First-principles data

Mn2Fe3Co (P4/nmm) by r²SCAN -> net magnetic moment 0.00 μB/atom
WOs3 (Pnma) by GGA-PBE -> volume 14.8 Å³/atom
CrTh2VS6 (P21/m) by r²SCAN -> net magnetic moment 0.00 μB/atom
tetragonal argentic oxide by GGA-PBE -> net magnetic moment 0.00 μB/atom
CsAlTiO4 (Imm2) by r²SCAN -> formation energy -3.06 eV/atom
HgMn2O4 (I41/a) by r2SCAN+U -> net magnetic moment 1.14 μB/atom
Li2Ba2BeSi5O14 (Cc) by r²SCAN -> density 3.78 g/cm³, energy above competing phases 22 meV/atom, cohesive energy 6.13 eV/atom
Mn2Pd5Ge (P4/mmm) by GGA-PBE -> net magnetic moment 0.02 μB/atom
N2S3Cl2 (chlorothiodithiazyl chloride) (P21) by r2SCAN+rVV10 -> density 2.15 g/cm³, energy above competing phases 331 meV/atom, cohesive energy 2.90 eV/atom
HfTaCo2 (Fm-3m) by r²SCAN -> shear modulus 71.3 GPa, Young's modulus 190 GPa
Zn3Ni4O8 (R-3m) by r2SCAN+U -> theoretical band gap 1.07 eV
Li4CuAlSe4 (P-1) by HSE -> theoretical band gap 3.29 eV
FeBeSi (Fdd2) by HSE -> theoretical least direct gap 1.63 eV
PtS (platinous sulfide) (P42/m) by HSE -> theoretical least direct gap 1.38 eV; vs expt.: PtS (tetragonal, B17, P42/mmc): band gap = 0.64 eV (polycrystal, thermal gap, p-type)
Dion–Jacobson layered perovskite CsLa2Ti2NbO10 by GGA-PBE -> formation energy -3.02 eV/atom
ZrPd4Cd3 (Im-3m) by r²SCAN -> volume 17.3 Å³/atom
LiNbOsSn (F-43m) by r²SCAN -> net magnetic moment 0.00 μB/atom
LiY4RhSi4 (P21/m) by r²SCAN -> formation energy -0.88 eV/atom
Mg2SeS (R-3m) by an optimally tuned hybrid with spin-orbit coupling -> theoretical band gap 3.51 eV
Zr4Re5Tc3 (P-6m2) by r²SCAN -> net magnetic moment 0.00 μB/atom
AgFeCl3 (Cc) by r2SCAN+rVV10 -> volume 20.6 Å³/atom
Zn2BeMoN4 (I-4) by G0W0 with the Bethe-Salpeter equation (from r2SCAN) (remark: estimated for the indirect exciton, with the direct one at 3.18 eV) -> theoretical optical gap by G0W0 and the Bethe-Salpeter equation 2.84 eV
RaAgSeF (Cmme) by HSE -> formation energy -2.10 eV/atom
AgBe2AlO4 (P-3m1) by r²SCAN -> net magnetic moment 0.00 μB/atom